P-for-Al substitution at the Σ7 (321)[1̄11] STGB of CsCl-type NiAl, substituting for Al 2.1 Å from the boundary plane, one solute atom per 0.92 nm²; r²SCAN (remark: not checked against measurements); segregation energy from substitutional solution in the NiAl bulk (negative when the solute is bound) -0.46 eV
amorphous HfO2 with 6.7 OH per nm², reaction CH3S* + H* → MeSH at a full inhibitor layer of methanethiol (bound by MeSH + OH* → CH3S* + H2O; 3.3 per nm²), 1.19 nm² cell; optB88-vdW//r2SCAN+rVV10 (remark: r2SCAN+rVV10 missed its lab check on layers' densities and losses; one patch of a glass that a learned potential made); energy of reaction to the adsorbed products 0.71 eV; reaction energy after desorption of the gaseous product 2.07 eV; product desorption energy 1.36 eV
Si, substitutional B impurity (B_Si), charge -1; PBEsol (partly with r2SCAN force constants) + T-matrix (remark: not checked against measurements); frequency of resonant phonon scattering 6.4 THz
a-InGaZnO₄ (low density, 5.24 g/cc), Zn atom (bonded to 3 O; to 4 O without the defect; 2.51 Å from the defect) at an O vacancy (charge 0; the missing O was bonded to 2 Ga and 2 Zn; nearest metals Ga at 1.5 Å, Ga at 1.6 Å, Zn at 2.5 Å, Zn at 3.3 Å and Zn at 3.6 Å); r²SCAN (remark: such values missed their lab check; a learned potential made the glass); zinc-67 quadrupolar coupling C_Q 53.7 MHz; asymmetry parameter η of the electric field gradient tensor 0.45